Mg3Sc2 (R-3m) was studied in TM, where its energy of formation equals 0.02 eV/atom.
Zr2TiCu (P42/mmc) was studied in r2SCAN meta-GGA, where its energy of formation equals 0.04 eV/atom.
orthorhombic Ra2Be4AsP3 (Amm2) was studied in r2SCAN+rVV10, where its energy of formation equals -0.79 eV/atom.
monoclinic indium(III) sulfide (In2S3) (C2/c) was studied in r2SCAN meta-GGA, where its energy of formation equals -0.70 eV/atom. In experiments on In2S3 (I41/amd), the formation enthalpy is -82.8 kcal/mol (Knudsen mass spectrometry).
trigonal Ti4CSb2P (P-3m1) was studied in DFT-LDA, where its energy of formation equals -0.84 eV/atom.
orthorhombic InGa3Sb2As2 (Pmm2) was studied in r2SCAN meta-GGA, where its energy of formation equals -0.30 eV/atom.
Hf2SnPtS8 (P3m1) was studied in rVV10, where its energy of formation equals -1.09 eV/atom.
Within r2SCAN meta-GGA, hexagonal Nb4MoC2N3 (P-6m2) is found to have an energy of formation of -0.91 eV/atom.